Simulation summary

r²SCAN+rVV10 gives monoclinic NbBiO<sub>5</sub> (space group P2, No. 3) (remark: the magnetic order is undecided) a maximum local magnetic moment of 0.57 Bohr magnetons, a magnetisation μ<sub>0M</sub> of 0.07 T and a FM stabilisation energy against the most favourable competing order of -3 meV per magnetic atom.
r²SCAN+U gives tetragonal CrAsO<sub>4</sub> (space group I4<sub>1</sub>md, No. 109) a maximum local magnetic moment of 2.36 Bohr magnetons and a FM stabilisation energy against the most favourable competing order of -13.4 meV per magnetic atom.
r2SCAN meta-GGA predicts that hexagonal BiCrTb<sub>6</sub>Te (space group P-6, No. 174) (remark: 4f moments left out) has a maximum local magnetic moment of 3.51 Bohr magnetons, a magnetisation μ<sub>0M</sub> of 0.05 T, an unsigned degree of spin polarisation at E<sub>F</sub> of 1 % and a FM stabilisation energy against the most favourable competing order of 94.9 meV per magnetic atom.
r2SCAN meta-GGA gives tetragonal Zn<sub>4</sub>CoLa<sub>2</sub> (space group P4/nmm, No. 129) a maximum local magnetic moment of 0.83 Bohr magnetons, a magnetisation μ<sub>0M</sub> of 0.00 T, an unsigned degree of spin polarisation at E<sub>F</sub> of 0.00 % and a FM stabilisation energy against the most favourable competing order of -10 meV per magnetic atom.
r²SCAN+U gives monoclinic InFeCuO<sub>4</sub> (space group P2/m, No. 10) a maximum local magnetic moment of 3.82 Bohr magnetons, a magnetisation μ<sub>0M</sub> of 0.00 T and a FM stabilisation energy against the most favourable competing order of -63 meV per magnetic atom.
r²SCAN+rVV10 gives monoclinic TaAuSbS<sub>5</sub> (space group Pm, No. 6) a maximum local magnetic moment of 0.36 Bohr magnetons, a magnetisation μ<sub>0M</sub> of 0.00 T, an unsigned degree of spin polarisation at E<sub>F</sub> of 0.00 % and a FM stabilisation energy against the most favourable competing order of -11 meV per magnetic atom.
r²SCAN+rVV10 gives hexagonal MoV<sub>2</sub>S<sub>6</sub> (space group P6<sub>3</sub>/mmc, No. 194) (remark: the magnetic order is undecided) a maximum local magnetic moment of 0.90 Bohr magnetons and a FM stabilisation energy against the most favourable competing order of -1 meV per magnetic atom.
r²SCAN+U gives rhombohedral AlFeLa<sub>2</sub>O<sub>6</sub> (space group R-3, No. 148) a maximum local magnetic moment of 4.00 Bohr magnetons, a magnetisation μ<sub>0M</sub> of 0.00 T and a FM stabilisation energy against the most favourable competing order of -12 meV per magnetic atom.